Computed values

Compound & Symmetry & Case & Method & Remark & Result \\
\hline
HgCd$_{2}$S$_{2}$Se & Cmc2$_{1}$ & (100) slab, 12.6 Å thin film & DFT-HSE06 & - & avg. NN distance r$_{NN}$ 2.518 Å; z$_{max}$ − z$_{min}$ of the slab's atomic positions 10.91 Å; min. internuclear distance 2.454 Å \\
indium selenide In$_{3}$Se$_{4}$ & R-3m & free-standing 2D crystal, layer number N = 1 & r2SCAN+D3(BJ)-ATM+SOC & doubtful: it includes the strain energy of another functional's geometry & formation energy -0.6 eV atom⁻¹ \\
sulphotsumoite (Bi$_{3}$Te$_{2}$S) & - & Zn replacing Bi (next to 3 Bi), 16.7% Zn substitution & HSE06+D3(BJ) & - & calculated energy gap between occupied and unoccupied states 0.000 eV \\
sodium gallium oxide NaGaO$_{2}$ & - & (010) slab, thickness ≈ 7 Å, Ag substituted for the outermost Na & HISS & - & calculated lowest direct bandgap 3.855 eV \\
Ga$_{3}$AlS$_{4}$I$_{4}$ & Cm & - & HSE06+D3(BJ) & doubtful & m$_{e}$* 0.39 m_e \\
Mg-Y-Pt-Pd compound Mg$_{3}$Y$_{3}$PtPd$_{2}$ & P-62m & (10-10) slab, 6.3 Å thin film & r2SCAN+SOC & - & near-Fermi-level density of states (DOS, window half-width ≈ 0.2 eV) 0.737 states/eV per atom \\
Ga7Te10 & R32 & P substituting for Te (site 3 of 5), 1 in 20 & PBEsol+D3(BJ) & - & calculated max. energy gap near E$_{F}$ 0.775 eV; calculated energy gap between occupied and unoccupied states 0.000 eV \\
Mg-Au-Ag-Al compound MgAu$_{2}$AgAl$_{2}$ & P-3m1 & - & BLYP & - & near-Fermi-level density of states (DOS, window half-width ≈ 0.2 eV) 0.251 states/eV per atom \\